We ran PBEsol on a manganese dopant on an iron site (next to 3 Fe and 5 Si) in Fe11Si5 (Pm-3m) (1 in 22) and found that its unit cell dimension a is 5.504 Å, its ⟨dNN⟩ (dopant site, 8-fold coordination) is 2.393 Å and its ΔV/V (per-atom volumes) is 0.112 %. When Si substituting for Sb in Al2AsSb (C2/m) (1 in 18) is calculated with LDA (remark: doubtful: it includes the strain energy of another functional's geometry), the ΔE_sub is 0.63 eV. When the (110) surface of CuAlGe (F-43m) (6.1 Å film) is calculated with TM (remark: doubtful: it includes the strain energy of another functional's geometry), the E_surf is 1.32 J/m2. We ran HSEsol on a (100)-oriented surface of CsLiMgS2 (I-4m2) (8.3 Å film) (remark: doubtful: it includes the strain energy of another functional's geometry) and found that its E_surf is 0.48 J/m2.